DFT results

GGA-PBEsol gives TaAgCu2 [I4/mmm] a density of states within about 0.4 eV of the Fermi level of 0.385 states/eV per atom.

HLE17 predicts that MgZrCo4 [F-43m] has a density of states within about 0.4 eV of the Fermi level of 0.821 states/eV per atom, a spin polarisation near the Fermi level of -54.69 % and a largest spin moment on one atom of 1.278 μB.

r2SCAN-L predicts that Hf2Al [Cmcm] has a density of states within about 0.4 eV of the Fermi level of 0.789 states/eV per atom.

AM05 gives PtAu3 [R-3m] a density of states within about 0.4 eV of the Fermi level of 0.402 states/eV per atom.

BEEF-vdW gives MoWCr10 [Pmma] (2 + 2 superlattice) a density of states within about 0.4 eV of the Fermi level of 0.789 states/eV per atom.

r2SCAN+rVV10 gives BaIrS2 [Cmcm] a density of states within about 0.4 eV of the Fermi level of 0.435 states/eV per atom.

HSE predicts that Ti6CN2 [P-31m] has a density of states within about 0.4 eV of the Fermi level of 0.466 states/eV per atom, a spin polarisation near the Fermi level of 3.40 % and a largest spin moment on one atom of 0.167 μB.

HSE gives LaRhBC [P4/nmm] a density of states within about 0.4 eV of the Fermi level of 0.400 states/eV per atom.

rMS-RPBEl predicts that Co4NiAg [Amm2] has a density of states within about 0.4 eV of the Fermi level of 0.718 states/eV per atom, a spin polarisation near the Fermi level of -59.81 % and a largest spin moment on one atom of 1.873 μB.

WC gives AgCuAuBr4 [I-4] a density of states within about 0.4 eV of the Fermi level of 0.759 states/eV per atom.

MS0 gives Ti2TaMoCu2 [P4mm] ((1,1) superlattice) a density of states within about 0.4 eV of the Fermi level of 0.718 states/eV per atom.

HSE predicts that Mg4La6GaSn [Cmmm] ((1,1) superlattice) has a density of states within about 0.4 eV of the Fermi level of 0.621 states/eV per atom.

LDA gives BaPdRuSiGe [C222] ((1,1) superlattice) a density of states within about 0.4 eV of the Fermi level of 0.387 states/eV per atom.

OFR2 gives Pt2Al3 [P-3m1] a density of states within about 0.4 eV of the Fermi level of 0.183 states/eV per atom.

r²SCAN predicts that Zr2Ge [I4/mcm] has a density of states within about 0.4 eV of the Fermi level of 0.517 states/eV per atom.

optB88-vdW gives Ta2WMn [P4/mmm] a density of states within about 0.4 eV of the Fermi level of 0.598 states/eV per atom.

BEEF-vdW gives ordered ScIr2Sn0.5Ge0.5 [P4/nmm] ((2,2) superlattice) (remark: doubtful: the k-mesh, or the interpolation on it, may be too coarse) a density of states within about 0.4 eV of the Fermi level of 0.200 states/eV per atom.

MS-B86bl predicts that HfBiSb [P4/nmm] ((1,1) superlattice) has a density of states within about 0.4 eV of the Fermi level of 0.334 states/eV per atom.

r²SCAN gives Ba2Cd [I4/mmm] a density of states within about 0.4 eV of the Fermi level of 0.962 states/eV per atom.

r2SCAN+SOC gives Sc4Ru2LiCu [P4/nmm] ((2,2) superlattice) a density of states within about 0.4 eV of the Fermi level of 0.566 states/eV per atom.

HSEsol gives A15 Mo3Ga (remark: doubtful: the k-mesh, or the interpolation on it, may be too coarse) a density of states within about 0.4 eV of the Fermi level of 0.360 states/eV per atom.

GGA-PBEsol gives InBi [P4/nmm] a density of states within about 0.4 eV of the Fermi level of 0.353 states/eV per atom.

GGA-PBEsol predicts that Lu3PbC [Pm-3m] has a density of states within about 0.4 eV of the Fermi level of 0.406 states/eV per atom.

LDA predicts that AlTe [Fm-3m] has a density of states within about 0.4 eV of the Fermi level of 0.427 states/eV per atom.

r²SCAN predicts that WNi4 [Immm] (remark: doubtful: the average over energy may be far from the value at the Fermi level itself, and can even change the other way) has a density of states within about 0.4 eV of the Fermi level of 1.296 states/eV per atom.

LDA gives Co2NiPdSi4 [P1] ((1,1) superlattice) a density of states within about 0.4 eV of the Fermi level of 0.371 states/eV per atom.

LDA gives PuRh3B2 [P6/mmm] a density of states within about 0.4 eV of the Fermi level of 1.197 states/eV per atom, a spin polarisation near the Fermi level of 70.02 % and a largest spin moment on one atom of 5.105 μB.

LDA (VWN) predicts that Y6Ga2CN [P4/mmm] ((1,1) superlattice) has a density of states within about 0.4 eV of the Fermi level of 0.334 states/eV per atom.

r²SCAN gives Pt3Rh3Mg4In2 [Pmma] ((2,2) superlattice) a density of states within about 0.4 eV of the Fermi level of 0.263 states/eV per atom.

N12 gives LuHfMnNi2 [Pmmn] ((2,2) superlattice) (remark: doubtful: it relaxed to a cell whose proportions differ from the given one's by over 8%) a density of states within about 0.4 eV of the Fermi level of 1.063 states/eV per atom, a spin polarisation near the Fermi level of -12.47 % and a largest spin moment on one atom of 2.573 μB.

r2SCAN-L predicts that ordered Mo0.5W0.5Ge2 [Cmme] ((2,2) superlattice) has a density of states within about 0.4 eV of the Fermi level of 0.255 states/eV per atom.

GGA-PBEsol gives CrFeNi8 [P4/n] ((2,2) superlattice) (remark: doubtful) a density of states within about 0.4 eV of the Fermi level of 1.426 states/eV per atom, a spin polarisation near the Fermi level of -18.80 % and a largest spin moment on one atom of 2.570 μB.